Calculated properties

Task: estimate the r2SCAN result for the Ca-La-Sn compound CaLa3Sn12 (P4/mmm, #123).
Answer: Bader partial charge averaged over Ca sites 1.33 e, Bader partial charge averaged over La sites 1.34 e and Bader partial charge averaged over Sn sites -0.45 e

Q: What does r2SCAN give for SrPd2GeSb (P4/nmm, #129)?
A: The Bader partial charge averaged over Sr sites is 1.42 e, the Bader partial charge averaged over Pd sites is -0.66 e, the Bader partial charge averaged over Ge sites is 0.00 e and the Bader partial charge averaged over Sb sites is -0.11 e.

Q: What does r2SCAN give for CaTeF6 (C2/m, #12)?
A: The Bader partial charge averaged over Ca sites is 1.72 e, the Bader partial charge averaged over Te sites is 2.82 e and the Bader partial charge averaged over F sites is -0.76 e.

Q: What does r2SCAN give for CdP2 (P21/c)?
A: The Bader partial charge averaged over Cd sites is 0.65 e and the Bader partial charge averaged over P sites is -0.32 e.

Q: What does r2SCAN give for the Li-Mg-Cu compound Li3Mg4Cu (P4/mmm, #123)?
A: The Bader partial charge averaged over Li sites is 0.83 e, the Bader partial charge averaged over Mg sites is 0.00 e and the Bader partial charge averaged over Cu sites is -2.50 e.

Q: What does r²SCAN+U give for the copper cobalt fluoride Cu2CoF6 (C2/m, #12)?
A: The Bader partial charge averaged over Cu sites is 1.45 e, the Bader partial charge averaged over Co sites is 1.58 e and the Bader partial charge averaged over F sites is -0.74 e.

Q: What does r2SCAN give for the strontium aluminum germanide Sr3Al3Ge2 (Cmcm, #63)?
A: The Bader partial charge averaged over Sr sites is 1.33 e and the Bader partial charge averaged over Ge sites is -2.29 e.

Q: What does r2SCAN give for the palladium vanadium oxide Pd2VO6 (P42/mnm, #136)?
A: The Bader partial charge averaged over Pd sites is 1.58 e, the Bader partial charge averaged over V sites is 2.26 e and the Bader partial charge averaged over O sites is -0.90 e.

Task: estimate the r²SCAN+rVV10 result for Fr2LiSbAt6 (Fm-3m, #225).
Answer: Bader partial charge averaged over Fr sites 0.83 e, Bader partial charge averaged over Li sites 0.90 e, Bader partial charge averaged over Sb sites 0.86 e and Bader partial charge averaged over At sites -0.57 e

Q: What does r2SCAN give for Lu5Pb3 (P63/mcm)?
A: The Bader partial charge averaged over Lu sites is 1.27 e and the Bader partial charge averaged over Pb sites is -2.11 e.

Task: estimate the r2SCAN result for the Sc-Pt-Sn compound ScPt2Sn (Pmmn, #59).
Answer: Bader partial charge averaged over Sc sites 1.65 e, Bader partial charge averaged over Pt sites -1.11 e and Bader partial charge averaged over Sn sites 0.57 e

Q: What does r²SCAN+rVV10 give for C14H12N2O10Zn (P21/c, #14)?
A: The Bader partial charge averaged over N sites is -1.33 e, the Bader partial charge averaged over H sites is 0.38 e, the Bader partial charge averaged over Zn sites is 1.38 e, the Bader partial charge averaged over C sites is 0.65 e and the Bader partial charge averaged over O sites is -1.25 e.

Q: What does r2SCAN give for the Li-Mg-Tl compound LiMgTl (P63/mmc, #194)?
A: The Bader partial charge averaged over Li sites is 0.85 e, the Bader partial charge averaged over Mg sites is 1.31 e and the Bader partial charge averaged over Tl sites is -2.12 e.

Q: What does r²SCAN+U+rVV10 give for the rubidium vanadium iodide RbVI3 (P63cm, #185)?
A: The Bader partial charge averaged over Rb sites is 0.86 e, the Bader partial charge averaged over V sites is 1.22 e and the Bader partial charge averaged over I sites is -0.69 e.

Q: What does r2SCAN give for the Tb-Ni-In compound Tb2Ni2In (Cmmm, #65)?
A: The Bader partial charge averaged over Tb sites is 1.42 e, the Bader partial charge averaged over Ni sites is -1.00 e and the Bader partial charge averaged over In sites is -0.86 e.

Task: estimate the r²SCAN+U+rVV10 result for the cesium iron iodide CsFeI4 (Ccce, #68).
Answer: Bader partial charge averaged over Cs sites 0.84 e, Bader partial charge averaged over Fe sites 1.14 e and Bader partial charge averaged over I sites -0.50 e